Computed values

Within transition-state theory on rev-vdW-DF2//r²SCAN+rVV10 (no better than guessing on published processes), the initial uptake of tetrakis(dimethylamido)hafnium after the inhibitor iodoethane (100 Pa; a layer with a one-molecule gap in each cell wherever it stays) on pair of bare Ru(0001) and, as its reference, amorphous HfO2 with 6.7 OH/nm² (gas-phase precursor at a pressure of 10 Pa) (remark: this method missed its lab check on sticking probabilities; first steps on ideal surfaces, not a film's selectivity; one patch of a glass that a learned potential made; this approach missed its lab check on selectivity; uptake on HfO2 may be too low; uptake on Ru(0001) may be too high) is found to have a log10(R_Ru(0001)/R_HfO2) for uptake at 150 °C of -4.2, a log10(R_Ru(0001)/R_HfO2) for uptake at 250 °C of -5.4 and a log10(R_Ru(0001)/R_HfO2) for uptake at 350 °C of -6.1.